C15 Laves phase BaPd2 in Fd-3m by HSE06 + spin-orbit coupling → undoped Seebeck coefficient with scattering by density of states (300 K) 46 μV/K, undoped Seebeck coefficient with scattering by density of states (600 K) 89 μV/K, undoped Seebeck coefficient with scattering by density of states (900 K) 97 μV/K
Ag2HgGeTe2Se2 in C2 by HSE06 + spin-orbit coupling → undoped Seebeck coefficient with scattering by density of states (300 K) -760 μV/K, undoped Seebeck coefficient with scattering by density of states (600 K) -397 μV/K, undoped Seebeck coefficient with scattering by density of states (900 K) -265 μV/K
stannite Cu2HgSiTe4 in I-42m by r2SCAN + spin-orbit coupling (remark: The undoped crystal's own electrons and holes change the coefficient by 10 μV/K or more up to 10¹⁸ per cm³ at 300 K, up to 10¹⁹ at 600 K and up to 10²⁰ at 900 K, and the second set's often at heavier doping and lower temperature too. Those values, of which some even have their sign reversed, hang on the gap, and on giving electrons and holes the same relaxation time. r2SCAN usually makes a gap too narrow. HSE06 gives these bands a gap of 0.65 eV) → undoped Seebeck coefficient with scattering by density of states (300 K) -276 μV/K, undoped Seebeck coefficient with scattering by density of states (600 K) -178 μV/K, undoped Seebeck coefficient with scattering by density of states (900 K) -142 μV/K
monoclinic barium bismuthate in C2/m by r2SCAN + spin-orbit coupling (remark: The undoped crystal's own electrons and holes change the coefficient by 10 μV/K or more up to 10¹⁸ per cm³ at 300 K, up to 10²⁰ at 600 K and up to 10²⁰ at 900 K, and the second set's often at heavier doping and lower temperature too. Those values, of which some even have their sign reversed, hang on the gap, and on giving electrons and holes the same relaxation time. r2SCAN usually makes a gap too narrow. HSE06 gives these bands a gap of 0.59 eV) → undoped Seebeck coefficient with scattering by density of states (300 K) -365 μV/K, undoped Seebeck coefficient with scattering by density of states (600 K) -205 μV/K, undoped Seebeck coefficient with scattering by density of states (900 K) -151 μV/K
CaCu2O4 in I4_1/a by r2SCAN + spin-orbit coupling (remark: The undoped crystal's own electrons and holes change the coefficient by 10 μV/K or more up to 10¹⁸ per cm³ at 600 K and up to 10¹⁹ at 900 K, and the second set's often at heavier doping and lower temperature too. Those values, of which some even have their sign reversed, hang on the gap, and on giving electrons and holes the same relaxation time. r2SCAN usually makes a gap too narrow; The holes are so heavy that they may hop rather than move in bands, which the calculation assumes) → undoped Seebeck coefficient with scattering by density of states (600 K) -791 μV/K, undoped Seebeck coefficient with scattering by density of states (900 K) -531 μV/K
ScSe2 in C2/m by r2SCAN + spin-orbit coupling (remark: The undoped crystal's own electrons and holes change the coefficient by 10 μV/K or more up to 10¹⁹ per cm³ at 600 K and up to 10¹⁹ at 900 K, and the second set's often at heavier doping and lower temperature too. Those values hang on the gap, and on giving electrons and holes the same relaxation time. r2SCAN usually makes a gap too narrow. HSE06 gives these bands a gap of 0.87 eV) → undoped Seebeck coefficient with scattering by density of states (300 K) 229 μV/K, undoped Seebeck coefficient with scattering by density of states (600 K) 117 μV/K, undoped Seebeck coefficient with scattering by density of states (900 K) 50 μV/K
PtSiS in Pca2_1 by HSE06 + spin-orbit coupling → undoped Seebeck coefficient with scattering by density of states (900 K) -799 μV/K
β-potassium ditelluride in P6_3/mmc by HSE06 + spin-orbit coupling → undoped Seebeck coefficient with scattering by density of states (600 K) -593 μV/K, undoped Seebeck coefficient with scattering by density of states (900 K) -462 μV/K